Mn3Cr(PO4)6 [R3, No. 146] was studied in r²SCAN+U, where its electron mass (in the ab plane) equals 5.3 m_e and its electron mass (along c) equals 4.8 m_e.